Simulation summary

Within rev-vdW-DF2, an ordered monolayer of the carboxylic acid C19H38O2 (R-COOH → RCOO* + ½ H2, R = octadecyl) on bare Cu(111) surface (3.64 molecules/nm², 1 per cell) (remark: not checked against measurements) is found to have a ΔE$_{rxn}$ per molecule (vs uncoated surface + gas, negative if favourable) of -2.01 eV, a ΔE$_{rxn}$ per unit area (vs uncoated surface + gas, negative if exothermic) of -7.3 eV/nm² and a substrate work function before coating of 5.07 eV.
An ordered monolayer of the sulfonic acid C10H5F17O3S (R-SO3H → RSO3* + H*, R = 1H,1H,2H,2H-perfluorodecyl, H* on a surface anion) on bare (001) surface of the monoclinic polymorph of WO$_{3}$ (1.84 molecules/nm², 1 per cell) was studied in BEEF-vdW on rev-vdW-DF2 geometries (remark: not checked against measurements; protons moved, so the layer isn't quite the equation's product), where its ΔE$_{rxn}$ per molecule (vs uncoated surface + gas, negative if favourable) equals -1.71 eV.
An ordered monolayer of the thiol C7H8S (R-SH → RS* + H*, R = benzyl, H* on a surface anion) on bare (-111) surface of the monoclinic polymorph of HfO$_{2}$ (4.58 molecules/nm², 2 per cell) was studied in BEEF-vdW on rev-vdW-DF2 geometries (remark: not checked against measurements; protons moved, so the layer isn't quite the equation's product), where its ΔE$_{rxn}$ per molecule (vs uncoated surface + gas, negative if favourable) equals -1.01 eV.
An ordered monolayer of the carboxylic acid C13H23F3O2 (R-COOH → RCOO* + H*, R = 12,12,12-trifluorododecyl, H* on a surface anion) on bare α-Al2O3(0001) (3.41 molecules per nm², 2 per cell) was studied in rev-vdW-DF2 (remark: not checked against measurements), where its ΔE$_{rxn}$ per molecule (vs uncoated surface + gas, negative if favourable) equals -3.30 eV and its ΔE$_{rxn}$ per unit area (vs uncoated surface + gas, negative if exothermic) equals -11.2 eV/nm².